SiOCH, modeled as methylated amorphous SiO₂ with 2.8 Si-CH₃ and 1.4 OH per nm², reaction O-H* + Ru(cymene)(chd) → O-Ru(chd)(cymene·H)* (Ru(cymene)(chd) = (1,3-cyclohexadiene)(p-cymene)ruthenium), cell footprint 1.45 nm², gas pressure set to 10 Pa
functional: transition-state theory on ωB97M-V//r2SCAN+rVV10
remark: r2SCAN+rVV10 missed its lab check on sticking probabilities; a lower path may exist; one patch of a glass that a learned potential made; the slab may have a lower form; with estimated vibrations
log10 of the rate constant of the reaction from the adsorbed state in s⁻¹ (250 °C): -7.7

amorphous Al2O3 with 7.2 OH per nm², carrying the product of Ru(dmbd)(CO)3 → Ru(dmbd)(CO)2* + CO, reaction Ru(dmbd)(CO)2* + H2 → Ru(dmbd)(CO)(H2)* + CO (with the co-reactant's H-H bond parted), 1.11 nm² cell, gas at 10 Pa
functional: transition-state theory on optB88-vdW//r2SCAN+rVV10
remark: not checked against measurements; one patch of a glass that a learned potential made; the slab has a lower form; with estimated vibrations
log10 of the rate constant of the reaction from the adsorbed state in s⁻¹ (250 °C): -6.4

a-Si₃N₄ with 4.3 NH₂/nm² and 4.3 NH/nm², reaction [C2H3O2]* + RuCpEt(CO)2 → [C2H3O2]Ru(C5H5)Et(CO)* + CO (RuCpEt(CO)2 = dicarbonyl(cyclopentadienyl)(ethyl)ruthenium) at a full inhibitor layer of acetic acid (bound by AcOH + NH2* → C2H3O2* + NH3; 4.3 per nm²), less one molecule per cell,, cell footprint 1.16 nm², gas pressure set to 10 Pa
functional: transition-state theory on HSE06-D3(BJ)//r2SCAN+rVV10
remark: not checked against measurements; an unconfirmed saddle; its edge-sharing tetrahedra may be unusually reactive; one patch of a glass that a learned potential made; the slab has a lower form; with estimated vibrations
log10 of the rate constant of the reaction from the adsorbed state in s⁻¹ (250 °C): -15.2

amorphous HfO₂ with 6.7 OH/nm², reaction [C4H9S]* + HfCp2Me2 → Me* + [C4H9S]Hf(C5H5)2Me (HfCp2Me2 = bis(cyclopentadienyl)dimethylhafnium) at a full inhibitor layer of butanethiol (bound by BuSH + OH* → C4H9S* + H2O; 3.3 per nm²), less one molecule per cell,, cell footprint 1.19 nm², gas pressure set to 10 Pa
functional: transition-state theory on optB88-vdW//r2SCAN+rVV10
remark: not checked against measurements; an unconfirmed saddle; one patch of a glass that a learned potential made; with estimated vibrations
log10 of the rate constant of the reaction from the adsorbed state in s⁻¹ (250 °C): -0.7

bare Ru(0001) surface, reaction AlMe3 → C3H8Al* + H* (by C-H scission; AlMe3 = trimethylaluminium) at a full inhibitor layer of acetic acid (bound by AcOH → C2H3O2* + ½ H2; 7.6 per nm²), cell footprint 1.57 nm², gas pressure set to 10 Pa
functional: transition-state theory on optB88-vdW//r2SCAN+rVV10
remark: not checked against measurements; from a constrained structure, not a true saddle; the inhibitors move aside, over an unknown barrier; with estimated vibrations
log10 of the rate constant of the reaction from the adsorbed state in s⁻¹ (250 °C): -18.8

bare W(110), reaction [S]* + HfCl4 → Cl* + [S]HfCl3* at a full inhibitor layer of benzenethiol (bound by PhSH → C6H5* + S* + ½ H2; 2.0 per nm²), 1.48 nm² cell, gas at 10 Pa
functional: transition-state theory on rev-vdW-DF2//r2SCAN+rVV10
remark: not checked against measurements; with estimated vibrations
log10 of the rate constant of the reaction from the adsorbed state in s⁻¹ (250 °C): 11.0